First-principles data

| compound | system | theory | remark | orders of magnitude by which uptake on Mo(110) is faster than on Si3N4 at 250 °C | orders of magnitude by which uptake on Mo(110) is faster than on Si3N4 at 400 °C | orders of magnitude by which uptake on Mo(110) is faster than on Si3N4 at 550 °C |
|---|---|---|---|---|---|---|
| clean Mo(110) vs. a-Si3N4 bearing 4.3 NH2/nm² and 4.3 NH/nm² | initial uptake of MoCl5 after the inhibitor 2,2,6,6-tetramethyl-3,5-heptanedione (enol) (100 Pa; a full layer wherever it stays), precursor at 10 Pa | transition-state theory on optB88-vdW//r²SCAN+rVV10 (no better than guessing on published processes) | r2SCAN+rVV10 missed its lab check on sticking probabilities; first steps on ideal surfaces, not a film's selectivity; one patch of a glass that a learned potential made; the slab has a lower form; this approach missed its lab check on selectivity; uptake on Mo(110) may be too high; uptake on Si3N4 may be too high | 16.1 | 13.8 | 12.4 |